When Ti2Ni in I4/mmm, tetragonal is calculated with r²SCAN, the a is 2.992 angstrom, the lattice parameter c is 9.680 angstrom, the crystallographic density Dx is 5.919 g cm⁻³, the average nearest-neighbor distance is 2.605 angstrom and the shortest interatomic distance is 2.605 angstrom. We ran r²SCAN on O substituting for F (site 2 of 3) in CaCrF5 in C2/c (1 in 20) and found that its substitution energy is 2.6 eV.